First-principles data

Calculations on dissolved Na in WN (space group Pm-3m) (rich limits set by the pure elements or spontaneous vacancies, ignoring other compounds) with r²SCAN (remark: not checked against measurements) yield an equilibrium activation energy for diffusion by the interstitial mechanism, relative to its most stable site (W-rich limit) of 6.84 eV and an equilibrium activation energy for diffusion by the interstitial mechanism, relative to its most stable site (N-rich limit) of 6.84 eV. Calculations on solute Ga atoms in molybdenum phosphide (MoP) (space group P-6m2) (element-rich limits at μ_i = μ_i(pure element) or where a vacancy formation energy reaches zero, other compounds neglected) with optB86b-vdW on r2SCAN geometries (remark: not checked against measurements) yield an equilibrium activation energy for diffusion by the interstitial mechanism, relative to its most stable site (Mo-rich limit) of 6.20 eV and an equilibrium activation energy for diffusion by the interstitial mechanism, relative to its most stable site (P-rich limit) of 4.83 eV.